Calculations on Ca2Ir2Ge2C (space group C2/m) with DFT-r2SCAN yield an elastic stiffness C11 of 179 GPa, an elastic stiffness C12 of 53.9 GPa, an elastic stiffness C13 of 33.5 GPa, an elastic stiffness C22 of 178 GPa, an elastic stiffness C23 of 68.0 GPa and an elastic stiffness C33 of 139 GPa.